Simulation summary

Task: estimate the r2SCAN result for Ir3NiGa2 (P-3m1).
Answer: theoretical E$_{gap}$ 0.00 eV

Task: estimate the PBEsol result for rhombohedral Pd$_2$Se$_3$ (R$\bar{3}$).
Answer: theoretical E$_{gap}$ 0.00 eV

Q: What does PBEsol give for SnGe11 (C222) (-1.5% biaxial strain in the (010) plane)?
A: The theoretical E$_{gap}$ is 0.00 eV.

Task: estimate the r2SCAN0 result for tetragonal BaCuPS$_4$ (I$\bar{4}$).
Answer: theoretical E$_{gap}$ 4.35 eV

Task: estimate the optB88-vdW result for tetragonal AuCdSc (P4/mmm).
Answer: theoretical E$_{gap}$ 0.00 eV

Q: What does TM give for tetragonal Al$_3$Cu$_2$Ni$_2$ (I4mm) ((001) biaxial strain, ε = +2.4%)?
A: The theoretical E$_{gap}$ is 0.00 eV.

Task: estimate the HSE06+D3 result for orthorhombic ClMnO$_3$ (Cmc2$_1$) (under 6 GPa).
Answer: theoretical E$_{gap}$ 2.80 eV

Q: What does vdW-DF2 give for orthorhombic Al$_5$FePdSr (Imm2)?
A: The theoretical E$_{gap}$ is 0.00 eV.